| Compound | Space group | Theory | Remark | Computed band gap [eV] |
|---|---|---|---|---|
| Ac1 Ag1 O6 Se2 | #148 | HSE06 | - | 5.14 |
| Br12 V2 W1 | #12 | r2SCAN+U+rVV10 | - | 0.91 |
| Ni1 Pt1 Rh2 | #123 | HSE06 | - | 0.00 |
| Ac2NpN2Te2 | C2/m | HSE06 | - | 0.97 |
| Hf2 O5 Se2 Y2 | #139 | HSE06 | - | 3.08 |
| Br6 Ga1 Li2 Sc1 | #146 | HSE06 | - | 3.23 |
| Cd3 Na1 Rb1 S4 | #8 | HSE06 | - | 2.36 |
| Na2CeAu2Se4 | C2/m | HSE06 | - | 0.00 |
| Ce2 Na3 S6 Ti1 | #12 | HSE06 | - | 2.24 |
| Cd2 Po1 Se1 | #115 | HSE06 | - | 0.52 |
| Fe1 Pt1 Rh2 | #123 | HSE06 | - | 0.00 |
| CsLiPaCl6 | P-31c | HSE06 | - | 3.46 |
| Co1 Cr2 S3 Se1 | #44 | HSE06 | - | 1.39 |
| Al1 In5 Sr1 | #123 | r2SCAN | - | 0.00 |
| Ge2 Ni1 Y2 | #12 | r2SCAN | - | 0.00 |
| Ag2 Br6 Tc1 | #148 | HSE06 | - | 2.04 |
| Na2Pd3S4 | Fddd | HSE06 | - | 1.63 |
| NaH$_2$AsO$_4$·H$_2$O | #11 | r2SCAN+rVV10 | - | 4.79 |
| Ba1 Fe2 N4 Sr2 | #71 | HSE06 | - | 1.51 |
| C9H8O | P21/c | HSE06 | - | 3.47 |
| ZrNbRu2 | P4/mmm | r2SCAN | - | 0.00 |
| Ce1 O7 Sr2 Ti2 | #139 | r2SCAN+U | - | 0.00 |
| Na2TeF6 | P-31m | HSE06 | - | 5.39 |
| Hf7 O16 Si1 | #1 | HSE06 | - | 6.10 |
| Ba4 I4 S1 | #12 | HSE06 | - | 0.00 |
| ordered Cs$_{1.5}$K$_{0.5}$CoCl$_4$ | #164 | HSE06 | - | 4.63 |
| F6 Na2 Pb1 | #136 | HSE06 | - | 5.68 |
| In8 Ir1 O8 | #225 | HSE06 | - | 0.00 |
| PdPtIn2 | Fm-3m | r2SCAN | - | 0.00 |
| Ba1 Bi2 Mo4 O16 | #15 | HSE06 | - | 4.05 |
| Co4 Ge6 Ti1 | #121 | r2SCAN | - | 0.00 |
| Cs1 Er1 Ge1 Se3 | #11 | HSE06 | 4f levels left out | 1.53 |